Simulation summary

* LiGa3 (Pm-3m): GGA-PBE ρ 5.291 g/cm3, average nearest-neighbour interatomic distance 2.884 Å, unit-cell edge length a 4.078 Å, average distance from the Li site to its 12 nearest neighbors 2.884 Å
* NaCl-type NaH, -0.75% equibiaxial strain in (001): GGA-PBEsol ρ 1.462 g/cm3, average nearest-neighbour interatomic distance 2.379 Å, shortest center-to-vertex distance in the Na coordination polyhedron 2.379 Å, longest Na bond length in the first coordination shell 2.407 Å, strain along the (001) plane normal 0.390 % [experiment: unstrained NaH (rock-salt, Fm-3m): density = 1.4 g/cm³]
* TiMoSSe3 (P3m1): rev-vdW-DF2 ρ 5.599 g/cm3, average nearest-neighbour interatomic distance 2.509 Å, unit-cell edge length a 3.343 Å, c lattice constant 12.65 Å, average distance from the Ti site to its 6 nearest neighbors 2.540 Å
* VSi4C4Sn (P3m1): GGA-PBE ρ 4.176 g/cm3, average nearest-neighbour interatomic distance 1.966 Å, unit-cell edge length a 3.178 Å, c lattice constant 15.01 Å, average distance from the V site to its 4 nearest neighbors 2.543 Å